| compound | symmetry | system | theory | remark | result |
|---|---|---|---|---|---|
| α-alumina | - | H interstitial neighboring a Zn atom occupying an Al lattice site, net spin 0 μB at charge 0 and 1 μB at charge -1, in a metastable form at charge 0 | HISS | one charge is never the lowest (negative U); one vibration describes it poorly; such values missed their lab check | Huang–Rhys factor S for relaxation in charge state 0 from the geometry of charge state -1 25; effective phonon frequency ħΩ for charge state 0 in the 0/-1 configuration coordinate diagram 197 meV; effective phonon frequency ħΩ for charge state -1 in the 0/-1 configuration coordinate diagram 57 meV |
| α-quartz silica | - | H interstitial neighboring a Si-site vacancy, net spin 2 μB at charge +1 and 1 μB at charge 0 | DD-r2SCAN | one vibration describes it poorly; such values missed their lab check | Huang–Rhys factor S for relaxation in charge state +1 from the geometry of charge state 0 49; effective phonon frequency ħΩ for charge state +1 in the +1/0 configuration coordinate diagram 56 meV; Huang–Rhys factor S for relaxation in charge state 0 from the geometry of charge state +1 67; effective phonon frequency ħΩ for charge state 0 in the +1/0 configuration coordinate diagram 65 meV; emission linewidth at 0 K for electron capture by the +1 charge state 0.52 eV; emission bandwidth at 0 K for hole capture by a center of charge 0 0.63 eV |
| hexagonal La2O3 | P-3m1 | Fe on La's site, net spin 5 μB at charge 0 and 4 μB at charge -1 | HISS | one vibration describes it poorly; such values missed their lab check | Huang–Rhys factor S for relaxation in charge state 0 from the geometry of charge state -1 36; effective phonon frequency ħΩ for charge state 0 in the 0/-1 configuration coordinate diagram 53 meV; Huang–Rhys factor S for relaxation in charge state -1 from the geometry of charge state 0 50; effective phonon frequency ħΩ for charge state -1 in the 0/-1 configuration coordinate diagram 23 meV |
| bixbyite indium oxide | Ia$\bar{3}$ | N interstitial, net spin 1 μB at charge +2 and 2 μB at charge +1 | DD-r2SCAN | one vibration describes it poorly; from an extrapolated curve; such values missed their lab check | Huang–Rhys factor S for relaxation in charge state +2 from the geometry of charge state +1 38; Huang–Rhys factor S for relaxation in charge state +1 from the geometry of charge state +2 64 |